r²SCAN+rVV10 predicts that Ag2HgSnTe2S2 (Fmm2) has a formation energy of -0.19 eV/atom.